hexagonal NaCuAl2O4 [P-6m2] by PBE (remark: doubtful: the gap is so narrow that the bands may be crossed or inverted) -> calculated smallest direct gap 0.816 eV
rhombohedral YTaAg2Cu8 [R3m], biaxially strained by +1% in the (0001) plane by PBE -> DOS near EF (about ±0.4 eV) 0.459 states/eV per atom, ΔE vs. the undeformed cell 2.032 meV atom⁻¹, average in-plane stress (σxx + σyy)/2 (tensile > 0) 2.287 GPa
monoclinic TaVO4 [P21/c], same cell size and shape as TaNbO4 by PBEsol (remark: doubtful) -> maximum site-projected spin moment 1.728 Bohr magnetons
trigonal ordered MoSe1.5Te0.5 [P3m1], biaxially strained by +1.2% in the (0001) plane by PBE+D3(BJ) -> volume 21 Å3/atom
Ti4CN3 [Cmmm], +1.6% biaxial strain in the (010) plane by PBEsol -> calculated energy band gap 0.0 eV
tetragonal Ca2ZrPbO6 [P4/mmm] by LDA (remark: without LO-TO splitting) -> highest Γ-point phonon frequency 838 cm-1
tetragonal WTeMo2O12 [P4], biaxially strained by -2.25% in the (100) plane by PBE (remark: doubtful) -> mh* (harmonic average over directions) 1.787 m0
Zn2SiO4 [I-42d], -2% biaxial strain in the (001) plane by SevenNet-0 (machine-learned potential) -> ΔE vs. the undeformed cell 3.599 meV atom⁻¹, average in-plane stress (σxx + σyy)/2 (tensile > 0) -2.357 GPa
tetragonal Pb2BiNbO6 [P4/mmm], under 2 GPa by r2SCAN -> DOS near EF (about ±0.2 eV) 0.191 states/eV per atom
rhombohedral Al5BN6 [R3], +2.4% axial strain in the [0001] direction by PBEsol -> ΔE vs. the undeformed cell 5.631 meV atom⁻¹, σ (uniaxial, tension positive) 8.081 GPa
SnCdSSe, freestanding sheet by LDA -> lowest optical-branch frequency at the BZ center (negative for an imaginary mode) 59.39 cm-1
tetragonal Cd2CuTi [P4/mmm], under 16 GPa by LDA -> DOS near EF (about ±0.2 eV) 1.126 states/eV per atom, mean magnitude of the group velocity on the Fermi surface 3.053 10⁵ m/s